Q: What does DFT-r2SCAN give for an extra Li atom in hydrogenated amorphous silicon nitride (SiN:H) with 20% H (charge 0, mean over cells) (remark: the glass is a bond-switching model; charge or spin leaves the guest in some cells)?
A: The Bader charge of Li at the migration saddle point is 0.90 e, the transition-state total magnetic moment for migration is 1 μ_B, the distance between Li and the closest neighboring atom in the activated state of migration is 1.87 Å and the glass strain energy at the top of the migration barrier is 2.48 eV.

Task: estimate the r²SCAN+rVV10 result for one Li atom on free-standing pristine monolayer 1H-WSe2 (where it lands).
Answer: net Bader charge of Li 0.90 e and shortest Li-Se distance 2.47 Å

Task: estimate the DFT-r2SCAN result for vacancy-mediated migration of Li in elemental ruthenium (Ru) (P6_3/mmc) (on the Ru sublattice, in a pair with one Ru vacancy).
Answer: QB(Li, TS) from Bader charge analysis 0.82 e, local magnetic moment on Li in the transition state 0.0 μ_B, transition-state relaxation volume -4.5 Å^3 and nearest lithium-ruthenium distance at the transition state 2.39 Å

Task: estimate the r²SCAN+rVV10 result for Li adatom on free-standing 1H-MoSe2 monolayer with a MoSe_6 vacancy, one Mo removed with all six nearest Se (as adsorbed).
Answer: net Bader charge of Li 0.90 e, Hirshfeld atomic spin moment, Li 0.01 μ_B, total magnetic moment 1 μ_B, shortest Li-Se distance 3.06 Å and shortest Li-Mo distance 3.30 Å

Q: What does DFT-r2SCAN give for cleavage through a sheet of Li on Al sites in the (111) plane of Al (Fm-3m) (3.63 Li per nm² or 1 per 4 primitive cells of the plane, neutral cell, cut between atomic planes 2.30 Å apart, with Li in the crystal before cleaving)?
A: The Li Bader charge is 0.84 e, the minimum Li-Al distance is 2.817 Å and the out-of-plane expansion at the sheet is 0.01 Å.